Computed values

Calculations on MgMnSn (P4/nmm) with r2SCAN+rVV10 yield a density of states within about 0.4 eV of the Fermi level of 0.376 states/eV per atom and a largest spin moment on one atom of 3.834 μB. Calculations on Pb₄SSeTe₂ (#166) with r2SCAN+rVV10 (remark: doubtful) yield a hole mass (harmonic mean over directions) of 0.124 m_e. With TASK, we obtain for CaSbO2Cl (P21/m) a hole mass (harmonic mean over directions) of 1.363 m_e. With LAK, we obtain for ScAgPtZn (F-43m) a volume of 17 Å³ per atom.